DFT results

rev-vdW-DF2 predicts that CH3OH* → CH3O* + H* on Si-terminated HfSi(210) (b < c < a) has an O–H distance in the transition state, breaking bond of 1.35 Å, a magnitude of the TS imaginary frequency with the slab atoms held fixed of 1127 cm⁻¹, a Bader charge on the adsorbate in the transition state (net) of -0.51 e and a ZPE(TS) − ZPE(reactant state) of -0.19 eV.
HISS gives Si on C's site near the interface of nitrided SiO2 on the polar faces of 4H-SiC (0.4 Å into the 4H-SiC from interface 2, the C face, (000-1), of 4H-SiC against nitrided SiO2, at a site bonded to 1 O + 3 Si, Fermi level at the VBM of 4H-SiC, against Si and graphite) (remark: one site in one model; includes a wider rearrangement of the stack; not converged with the cell's size; not checked against measurements) a defect formation energy in charge state +2 of -0.18 eV.
HSE06//r2SCAN+rVV10 predicts that the reaction HCl(g) → HCl(surface, split or whole) on initially bare monoclinic WO3(001), after adsorbing 5.5 HCl per nm² (1.08 nm² cell) (remark: not checked against measurements) has a mean energy change of the reaction on going from zero to this coverage of -0.46 eV and a ΔEr averaged over the coverage interval starting at 3.7 nm⁻² and ending at this coverage of -0.53 eV.
r2SCAN predicts that an O atom (bonded to 1 In and 2 Ga at 1.82 to 2.32 Å) in amorphous In-Ga-Zn oxide (In:Ga:Zn = 1:2:1) (defect-free, quenched sample 7) (remark: such values missed their lab check; a learned potential made the glass) has a ¹⁷O quadrupole coupling C_Q (eQV_zz/h) of 5.74 MHz and an electric field gradient asymmetry parameter of 0.59.
LAK on r2SCAN geometries predicts that an O atom (bonded to 1 In and 2 Zn; to 1 In and 3 Zn without the defect; 3.88 Å from the defect) at interstitial H (charge +1; as a hydroxyl; nearest metals Zn at 2.4 Å, Zn at 2.5 Å, Zn at 2.5 Å, In at 2.6 Å and Zn at 2.6 Å) in indium zinc oxide (amorphous, 1 In per 2 Zn) (remark: such values missed their lab check; a learned potential made the glass) has a ¹⁷O quadrupole coupling C_Q (eQV_zz/h) of 3.60 MHz.
LAK on r2SCAN geometries gives a Ga atom (bonded to 5 O; 3.47 Å from the defect) at interstitial H (charge -1; as a hydroxyl; nearest metals Ga at 2.5 Å, Ga at 2.5 Å, Ga at 2.7 Å, Ga at 2.9 Å and Ga at 3.1 Å) in Ga2O3 in the amorphous phase (remark: such values missed their lab check; a learned potential made the glass; metals trap two of the electrons) a ⁷¹Ga C_Q of 27.6 MHz.
rev-vdW-DF2//r2SCAN+rVV10 predicts that the reaction Zn(CH3)2(g) + H* → ZnCH3* + CH4(g) (exchange with a surface group; the molecule's C atom bonds to the surface group's H atom, and the rest of the molecule stays on the surface) at a surface P atom on InP(001)-2×2:H (one hydrogen atom per dimer, 1.39 nm² surface cell) (remark: not checked against measurements) has an ETS relative to separated reactants of 0.49 eV.
r2SCAN gives a C-site vacancy adjacent to a Sc-on-Si substitution in 4H-silicon carbide [P6_3mc, no. 186] (at the h site of C and the k site of Si, spin moment 0 μB in charge state +1 and 1 μB in charge state 0) (remark: such barriers missed their lab check, and real ones can be far lower) a Marcus electron-capture barrier, q = +1 of 0.60 eV, a classical thermal barrier for hole capture from the 1D configuration-coordinate model, starting charge state 0 of 0.29 eV and a nonradiative hole capture barrier in the Marcus approximation, charge state 0 before capture of 0.28 eV.
B3LYP-D4/C-PCM predicts that the aqueous SiF3-OSi(OH)3 + H3PO4 reaction (Si–O cleavage, SiO2 cluster model) (2 additional explicit H₂O, etchant at 1 mol L⁻¹, associative reaction path) (remark: this method missed its lab check; a lower path may exist) has a Gibbs free energy increase at 25 °C between the two points that define the ωB97M-V barrier of 42.6 kJ mol⁻¹.
LAK with a full core hole on r2SCAN geometries gives an O atom (neighbours Ga at 1.90 Å (which has 6 O), Ga at 1.93 Å (5 O), In at 2.10 Å (6 O)) in amorphous oxide with a metal composition of In:Ga:Zn = 2:3:1 (melt-quench model no. 2, without defects, 1 eV smearing, energy calibration from the experimental ZnO peak position) (remark: such values missed their lab check; a learned potential made the glass) an E_onset (O K-edge, σ = 0.25 Mb) of 531.53 eV, a centre of gravity of the oxygen K-edge X-ray absorption spectrum over 528–548 eV of 538.89 eV, an O K-edge XAS peak position (1st of 3 peaks) of 534.8 eV, a photon energy of O K-edge absorption peak 2 of 3 of 540.3 eV and a hν at O K-edge XAS peak 3 of 3 of 542.1 eV.
rev-vdW-DF2 gives the surface reaction Zn(C2H5)2_ads → Zn(C2H5)_ads + C2H5_ads on Ru(0001) with a Zn precoverage of 15.7 × 10¹⁴ atoms/cm² (simulation cell of 1.02 nm² in the surface plane) a Zn–C distance in the transition state, breaking bond of 2.32 Å, a magnitude of the TS imaginary frequency with the slab atoms held fixed of 40 cm⁻¹, a Bader charge on the adsorbate in the transition state (net) of -0.18 e and a ZPE(TS) − ZPE(reactant state) of -0.01 eV.
r2SCAN predicts that P_Si at the coincidence-site interface between C54 TiSi2(001) and bcc-Ta(110) (substituting on the most open Si site, one solute atom per 1.18 nm², matched at 6:15 surface cells, rotated by 10.7°, Ta strained by 1.6% and 0.2%, with a the shortest axis and c the longest) (remark: not checked against measurements; an idealized interface, with no sites tried inside the Ta) has an E_seg relative to a substitutional site in bulk TiSi2 (negative if bound) of -0.32 eV.
HSE06//r2SCAN+rVV10 gives F-saturated Si(111) (one F bonded to each top Si atom) after 3.5 F per nm² has been adsorbed (lateral cell area of 1.15 nm²) (remark: a rebuilt layer, which a real surface needn't reach; r2SCAN+rVV10 missed its lab check on level shifts) a highest occupied state of the slab's upper half relative to the vacuum level of -6.95 eV and a lowest unoccupied eigenvalue of the upper half of the slab, aligned to the vacuum level of -5.21 eV.
PBE0-D3(BJ)//ωB97X-D3(BJ) predicts that the gas-phase reaction Hf(CH3CH(CH3)O)4 + SiH3NHSiH3 → Hf(CH3CH(CH3)O)3(N(SiH3)2) + CH3CH(CH3)OH (second reactant: a molecular model of an imide bridge; surface modeled: silicon nitride) (remark: not checked against measurements; the saddle lies below the separated products) has an enthalpy of the singlet transition state relative to the separated reactants at 298 K of -8.2 kJ mol⁻¹.
PBEsol gives tetragonal (P42/nmc) Hf0.5Zr0.5O2 with Mg on 6.25% of the cation sites and compensating vacancies on 3.12% of the O sites (clamped to the polar phase's (001) plane at 0% biaxial strain, in its own lowest orientation, one quasi-random Hf15Zr15Mg2O62 cell) (remark: the same calculation in r2SCAN+rVV10 missed its lab check) a film energy relative to the polar orthorhombic phase (Pca2_1) film of 7.6 meV per formula unit.
transition-state theory with Eckart tunneling on r2SCAN-D4//ωB97X-D3(BJ) predicts that the gas-phase protolysis TaBr4Cl + HCl → TaBr3Cl2 + HBr (remark: the same calculation in ωB97M-V missed its lab check on rates) has a log₁₀[k∞(100 °C)/(cm³ molec⁻¹ s⁻¹)] of -14.1, a log₁₀[k∞(200 °C)/(cm³ molec⁻¹ s⁻¹)] of -13.9, a log₁₀[k∞(300 °C)/(cm³ molec⁻¹ s⁻¹)] of -13.7 and a log₁₀[k∞(400 °C)/(cm³ molec⁻¹ s⁻¹)] of -13.5.
HSE06 predicts that a Pb-on-As substitution in monoclinic arsenic telluride (4i lattice site, nearest-neighbour shell of 3 Te atoms, mean separation 2.67 Å) (remark: a charge may not be stable; a further charge may be stable; this method missed its lab check) has a maximum stable charge state of 1 e and a lowest stable net charge of -1 e.
transition-state theory on PBEsol gives a single Al adatom on the Ir(110) surface (remark: the same calculation in r2SCAN+rVV10 missed its lab check on barriers; the prefactor is assumed, and may be tenfold off) an adatom-surface atom exchange rate per path at 25 °C of 5.7e-06 s⁻¹, an adatom-surface atom exchange rate per path at 100 °C of 0.021 s⁻¹, an adatom-surface atom exchange rate per path at 250 °C of 230 s⁻¹ and an adatom-surface atom exchange rate per path at 400 °C of 41000 s⁻¹.
r2SCAN gives one impact of a neutral 15 eV Ar atom on F-bearing amorphous SiO2, rearranged (incidence along the surface normal, lateral distance 0.56 Å to the F atom 1.4 Å below the top and 0.92 Å to the Si atom 2.3 Å below the top, slab temperature 0 K) (remark: not checked against measurements; one trajectory, not a mean; a learned potential made the glass) an E_final − E_initial (relaxed slab + outgoing species at rest vs. untouched slab + free projectile) of 0.96 eV.
r2SCAN+rVV10//rev-vdW-DF2 predicts that cyclo[C(CCH2)CHCHCHCH] adsorbed on Ru/Si-terminated CsCl-type RuSi(110) precovered with 14.4 Si per nm² (0.97 nm² cell) (remark: the same calculation in rev-vdW-DF2 missed its lab check on clean surfaces) has a surface binding energy of the adsorbate, Eb (negative if bound) of -2.69 eV and an E_ads − E_ads(clean surface), positive if weaker of 0.20 eV.
HSE06 on r2SCAN geometries gives a Ga atom (bonded to 4 O at 1.82 to 1.88 Å) (the lower in coupling of 2 such) in gallium zinc oxide (amorphous, 1 Ga per 1 Zn) (non-defective cell, melt-quench realization 3) (remark: such values missed their lab check; a learned potential made the glass; the sign means little, as η is near 1) a ⁷¹Ga C_Q of -12.8 MHz.
r2SCAN with a full core hole gives an O atom (of a hydroxyl; neighbours Zn at 1.99 Å (which has 4 O), Zn at 2.01 Å (4 O), Zn at 2.03 Å (5 O); H at 0.985 Å; 0.99 Å from the defect) at interstitial H (charge +1; as a hydroxyl; nearest metals Zn at 2.4 Å, Zn at 2.4 Å, Zn at 2.4 Å, Ga at 2.6 Å and Zn at 2.8 Å) in gallium zinc oxide (amorphous, 1 Ga per 2 Zn) (broadening width 1 eV, energies corrected to reproduce the experimental peak in ZnO) (remark: not checked against measurements; a learned potential made the glass; includes a lasting rearrangement of the glass) an O K-edge absorption cross section at the 1st of 2 peaks of 1.23 Mb and a σ_peak (O K-edge, 2nd of 2 peaks) of 0.70 Mb.
r2SCAN on HSE06 geometries gives a Zr-site vacancy adjacent to a F-on-O substitution in zirconium silicate [I4_1/amd, no. 141] (charge 0, spin 1/2, about C1 symmetry, nucleus: O with 1 Si at 1.61 Å and 2 Zr at 2.15 to 2.28 Å, 2.72 Å from the atom with the most spin) (remark: this charge is never the stable one; the sign means little, as η is near 1) a CQ(¹⁷O) of -2.38 MHz.
rev-vdW-DF2 gives Mg in place of one Ni atom 0.1 Å below the Ni/Si-terminated NiSi(010) surface (axes b < a < c) (remark: this method missed its lab check on pure metals; metastable, as a structure with a displaced host atom lies lower) an E_f(Mg_Ni) vs. solid Mg and FM bulk Ni of 0.04 eV and a solute segregation energy (zero at the corresponding site 5.0 Å deep, negative where this site is more stable) of -2.43 eV.
r2SCAN ΔSCF on r2SCAN+rVV10 geometries predicts that a C atom (bonded to 2 H and 2 C; one of 2 alike) of intact adsorbed butanal on hydroxylated m-HfO2(-111) with terminal and bridging OH coverages of 2.3 and 2.3 nm⁻² (surface coverage 0.76 nm⁻²) (remark: not checked against measurements; a bond of the surface opens) has a core-level C 1s binding-energy shift (relative to C bonded to 2 H and 2 C in gaseous butanal, a mean over 2 such atoms) of -1.32 eV, an initial-state part of the C 1s shift (relative to C bonded to 2 H and 2 C in gaseous butanal, a mean over 2 such atoms) of -0.28 eV and a final-state (screening) part of the C 1s shift (relative to C bonded to 2 H and 2 C in gaseous butanal, a mean over 2 such atoms) of -1.04 eV.
harmonic transition-state theory on optB88-vdW//rev-vdW-DF2 predicts that the reaction C6H6* → cyclo[CCHCHCHCHCH]* + H* on Si-terminated tetragonal WSi2(112) precovered with 14.5 Si per nm² (1.24 nm² cell) (remark: the same calculation in rev-vdW-DF2 missed its lab check on clean surfaces' barriers; the layer rearranges into a lower form than its reference; an adsorbed state may be short-lived; the search may have missed a lower arrangement of the layer) has a log10 kf(200 °C) in s⁻¹ of 2.9, a log10 kf(300 °C) in s⁻¹ of 4.8 and a log10 kf(400 °C) in s⁻¹ of 6.1.
optB88-vdW//rev-vdW-DF2 gives the reaction NiCp(NO)* → Ni(NO)* + (Cp)* on Ni(111) (remark: this method puts whole depositions too far uphill; a ligand is bound by another atom than usual) a ΔEr (each adsorbed species calculated separately) of -0.01 eV.
r2SCAN gives gallium at the coincidence-lattice interface of copper (111) with the tantalum-terminated (0001) face of WC-type TaN (interfacial solute density of one atom per 0.66 nm², 4:3 surface cells in coincidence at 30°, TaN side strained by -0.6% and -0.6%) (remark: not checked against measurements; an idealized interface, with no sites tried inside the TaN) a solute segregation energy to the lowest-energy site from a substitutional site in bulk Cu (negative if bound) of -0.24 eV.
r2SCAN+rVV10 gives the band of the symmetric C-H stretch of CH2 bonded to C and Zn (one mode per cell) at the reacting site after the step O-H* + ZnEt2 → O-ZnEt* + C2H6 on amorphous InGaZnO4 with 6.9 OH per nm² (1.2 nm² cell) (remark: not checked against measurements; one small patch, and a learned potential made the glass; noisy force constants; the product may have lower forms) an out-of-plane IR intensity per cell of 11 km/mol.
DD-r2SCAN gives a F-on-O substitution in hexagonal lanthanum oxide (at the O site with 6 La neighbors (average distance 2.73 Å), spin moment 1 μB in the 0 charge state and 0 μB in the -1 charge state, with the -1 charge state in a metastable structure) (remark: such values missed their lab check) an optical ionization energy (vertical) for electron detrapping from charge -1 of 1.17 eV.
r2SCAN+rVV10 predicts that a parallel bilayer of GaSe-type InS on ZrSe2 with its upper layer shifted 5/12 of the cell's long diagonal from AbC CaaC stacking (notation read upward, anions as capital letters, coherently strained to a shared lattice, AbC-AbbA at 1/3) (remark: not checked against measurements) has an energy relative to AbC AbbA stacking of 11.56 meV per unit cell, a spacing of the atomic planes bounding the van der Waals gap of 3.121 Å and a change in electrostatic potential from the bottom vacuum to the top vacuum of 7.2 mV.
HSE06 gives a Li-on-Mg substitution in periclase (magnesium oxide) (μ_tot(q = 0) = 1 μB, μ_tot(q = -1) = 0 μB) (remark: from an extrapolated curve; such barriers missed their lab check, and real ones can be far lower) a classical thermal barrier for hole capture from the 1D configuration-coordinate model, starting charge state -1 of 0.06 eV and a nonradiative hole capture barrier in the Marcus approximation, charge state -1 before capture of 0.09 eV.